DFT results

We ran HSE on a (100) slab of tetragonal ordered ZrIn0.5Al0.5 (No. 139) (thickness t = 4.3 Å) and found that its vacuum work function is 3.64 eV. When a (100) slab of tetragonal MgPtIn4 intermetallic (No. 140) (thickness t = 3.4 Å) is calculated with GGA-PBEsol, the specific surface energy is 0.78 J m⁻². We ran GGA-PBEsol on zircon-type PrCrO4 and found that its mean density of states in a window of roughly ±0.4 eV centred on EF is 1.287 states/eV per atom, its spin polarisation of the electronic states near the Fermi level is 98.22 % and its max. atomic spin moment ms is 1.744 μB. We ran vdW-DF-C09 on a (001) film of Ru2Co3 (about 13 Å thick ({110} on the underlying cubic axes)) and found that its mean density of states in a window of roughly ±0.2 eV centred on EF is 1.495 states/eV per atom, its spin polarisation of the electronic states near the Fermi level is -16.54 % and its max. atomic spin moment ms is 1.334 μB. We ran MACE-MPA-0 (machine-learned potential) on zirconium substituting for titanium (next to 12 Mn and 4 Ti) in trigonal Ti3Mn8Ga intermetallic (No. 156) (1 of 9 replaced) and found that its substitution energy is 0.49 eV. We ran GGA-PBEsol on a neutral bismuth vacancy in triclinic barium bismuth phosphide Ba5Bi2P (No. 2) (cell size N_atoms = 32) and found that its mean density of states in a window of roughly ±0.4 eV centred on EF is 0.717 states/eV per atom. When the (001) surface of ScMn4P2 (P42/mnm) (9.1 Å film) is calculated with GGA-PBEsol (remark: doubtful), the mean density of states in a window of roughly ±0.2 eV centred on EF is 0.853 states/eV per atom. We ran PBEsol+DMFT on Ti2Cu3NiAl2 (Pn-3m) and found that its largest long-lived d-shell local moment in the paramagnetic state is 0.097 μB, its highest instantaneous on-site magnetic moment of the d electrons is 1.643 μB and its quasi-particle mass in units of the bare band mass is 1.166. We ran HSE on a (100) slab of tetragonal silver cadmium gallium sulfide AgCd2GaS4 (No. 121) (thickness t = 11.5 Å) and found that its computed smallest direct gap is 2.284 eV. In the lab, bulk AgCd2GaS4 (orthorhombic, Pmn21) shows an optical gap of 2.15 eV (300 K). When Nb substituting for Hf in HfZr2SnSe8 (P-3m1) (1 in 4) is calculated with rVV10, the max. atomic spin moment ms is 0.635 μB. When a neutral In-on-Al antisite (next to 4 P) in In5Al2N2P5 (Imm2) (28-atom cell, from the pure elements) is calculated with GGA-PBEsol, the E_form is 0.88 eV. We ran vdW-DF2 on the (11-20) surface of MgSc2Se (R-3m) (7.2 Å film) and found that its vacuum work function is 3.58 eV.